Simulation summary

## WRu intermetallic (#2)
r2SCAN-L results
N(E) within ~0.4 eV of EF: 0.781 states/eV per atom

## MgHgSe2 (I-42d), +2% uniaxial strain along [001], other dimensions held
HSE06 hybrid DFT results
remark: without LO-TO splitting
highest Γ-point phonon frequency: 278 cm-1

## cesium rubidium tin oxide CsRbSn2O3 (#166)
DFT-LDA results
θD^el: 244.7 K

## AlBP2 (P3m1), +1% uniaxial strain along [11-20]
r2SCAN meta-GGA results
strain energy: 0.908 meV atom⁻¹
σ_uniaxial (tensile > 0): 1.865 GPa

## Ta2Fe3Mn intermetallic (#166)
GGA-PBEsol results
remark: doubtful; without LO-TO splitting
highest Γ-point phonon frequency: 323 cm-1

## titanium nickel germanide TiNiGe (#62), -1.5% biaxial strain in the (001) plane
rev-vdW-DF2 results
strain energy: 5.597 meV atom⁻¹
half-trace of the in-plane stress tensor (compression negative): -4.301 GPa

## magnesium zirconium nitride MgZrN2 (#141), -3% biaxial strain in the (001) plane, other dimensions held
MS-PBEl results
strain energy: 39.11 meV atom⁻¹
half-trace of the in-plane stress tensor (compression negative): -18.97 GPa

## Cr4SeS7 (Cm)
DFT-LDA results
remark: doubtful: it includes the strain energy of another functional's geometry
formation energy referenced to the P63/mmc phases of CrS2 and CrSe2: 2.144 meV atom⁻¹

## Zn4SeSPo2 (I-4)
HSE06 hybrid DFT results
lattice constant a: 5.963 Å
c lattice constant: 11.82 Å
density: 6.244 g cm⁻³
average distance from each atom to its closest neighbor: 2.483 Å
minimum first-shell distance around Zn: 2.383 Å
longest Zn bond length in the first coordination shell: 2.738 Å

## titanium niobium aluminum carbide Ti5NbAl2C4 (#156)
GGA-PBEsol results
N(E) within ~0.4 eV of EF: 0.333 states/eV per atom
arithmetic mean of the Voigt and Reuss shear moduli: 135.5 GPa
polycrystalline Young's modulus (Hill): 322.6 GPa
elastic stiffness coefficient c11: 368.8 GPa
elastic stiffness coefficient c12: 80.81 GPa
elastic stiffness coefficient c13: 90.16 GPa

## TaRh2Cu (Pmmm)
MACE-MPA-0 (machine-learned potential) results
arithmetic mean of the Voigt and Reuss shear moduli: 48.94 GPa
polycrystalline Young's modulus (Hill): 136.6 GPa
VRH Poisson's ratio: 0.396
longitudinal wave velocity of the polycrystalline aggregate: 4.713 km s⁻¹
S-wave velocity of the polycrystalline material: 1.957 km s⁻¹
θD^el: 269.5 K

## Ni2GeSb (P-6m2)
PET-OMat-S (machine-learned potential) results
remark: without LO-TO splitting
highest Γ-point phonon frequency: 297 cm-1

## LiPtAl2 (Fm-3m)
HISS results
N(E) within ~0.2 eV of EF: 0.200 states/eV per atom
mean magnitude of the group velocity on the Fermi surface: 11.90 10⁵ m/s

## PtNiAgAl3 intermetallic (#99)
MACE-MPA-0 (machine-learned potential) results
remark: doubtful: it relaxed to a cell whose proportions differ from the given one's by over 8%
atomic volume: 14.4 A^3/atom

## NaGeO6I (#149)
PBEsol+D3(BJ) results
calculated VBM–CBM gap: 2.59 eV

## BaIrZn3 (I4mm)
HSE06 hybrid DFT results
calculated VBM–CBM gap: 0.00 eV

## ZrNi2Si2 (I4/mmm), +2.4% biaxial strain in the (001) plane
HISS results
calculated VBM–CBM gap: 0.00 eV

## cesium potassium sodium selenide CsKNa2Se2 (#99)
MS0 results
atomic volume: 31.8 A^3/atom

## magnesium lanthanum tantalum oxide Mg2LaTaO6 (#12)
TM results
remark: doubtful
harmonic mean of the directional hole effective masses: 1.668 m0

## Cr2Pt intermetallic (#227)
optPBE-vdW results
N(E) within ~0.2 eV of EF: 1.175 states/eV per atom
arithmetic mean of the Voigt and Reuss shear moduli: 75.63 GPa
polycrystalline Young's modulus (Hill): 205.8 GPa
elastic stiffness coefficient c11: 367.5 GPa
elastic stiffness coefficient c12: 184.6 GPa
elastic stiffness coefficient c44: 66.61 GPa

## AcAg2BS4 (#23)
r2SCAN meta-GGA results
longest Ag bond length in the first coordination shell: 2.593 Å

## chalcopyrite CdSnAs2 (I-42d), -0.5% biaxial strain in the (100) plane
GGA-PBEsol results
calculated VBM–CBM gap: 0.00 eV
experimental value: unstrained CdSnAs2 (chalcopyrite, I-42d): band gap 0.26 eV

## ZrSn2S3Se3 (#156), -0.75% uniaxial strain along [11-20]
evGW0@r2SCAN results
calculated direct band gap: 2.101 eV

## MgZnSSe (#186), at 1 GPa
r2SCAN meta-GGA results
average lattice thermal conductivity at 300 K: 14.51 W/m-K
lattice contribution to the thermal conductivity normal to the c axis at 300 K: 16.55 W/m-K
c-axis κ_lat at 300 K: 10.42 W/m-K
direction-averaged lattice contribution to the thermal conductivity at 300 K with every element isotopically pure: 15.19 W/m-K